Calculated properties

We ran DFT (r2SCAN) on RbAgRuCl6 in P312 and found that its E_f is -1.04 eV/atom.

We ran DFT (r2SCAN) on Ti4GeC2Se in P-6m2 and found that its E_f is -1.06 eV/atom.